Calculated properties

Calculations on an In atom (bonded to 5 O; 3.99 Å from the defect) at an O vacancy holding one H (charge +1; as H on metal; the missing O was bonded to 1 Ga and 3 Zn; nearest metals Ga at 1.7 Å, Zn at 2.0 Å, Zn at 2.3 Å, Zn at 2.6 Å and Ga at 3.8 Å) in InGaZnO4 (amorphous, low density, 4.75 g/cm³) with r2SCAN (remark: not checked against measurements; a learned potential made the glass; without the cell's charged background, about 0.2 eV higher per unit of positive charge; with the core hole its sign may differ) yield an initial-state chemical shift of the In 1s binding energy from its mean in the defect-free film of 0.00 eV and an initial-state In 1s core-level binding energy shift relative to the same atom in the defect-free structure of 0.09 eV.